Calculated properties

ZnInAlO4 [Imma], +1.12% shear strain between [100] and [001] by PET-OMAD-S (machine-learned potential) → total energy per atom referenced to zero strain 0.452 meV/atom, shear stress component 1.147 GPa
Al2PN [P-4m2] by PBE → K0 118 GPa
Mg₃NiO₄ [#221] by LAK → calculated band gap 3.18 eV
ScGa₂AlO₆ [#146] by SevenNet-0 (machine-learned potential) → single-crystal elastic constant C44 75.13 GPa, νH 0.316, polycrystalline longitudinal sound velocity 7.805 km/s, polycrystalline shear wave velocity 4.050 km/s, Debye temperature (elastic) 623.3 K
Ni₄GeSi₃ [#4] by MACE-MPA-0 (machine-learned potential) → V/N 12.5 A^3/atom
Mo₂SSe₃ [#10] by HSE06@PBE → calculated band gap 1.24 eV
δ′-Ti₂N, +1.5% biaxial strain in the (001) plane by PBEsol → mean density of states in a window of roughly ±0.2 eV centred on EF 0.453 states/eV per atom, total energy per atom referenced to zero strain 7.917 meV/atom, average in-plane stress (σxx + σyy)/2 (tensile > 0) 6.678 GPa
SbB₅N₆ [#187] by r2SCAN+rVV10 → mean density of states in a window of roughly ±0.4 eV centred on EF 0.150 states/eV per atom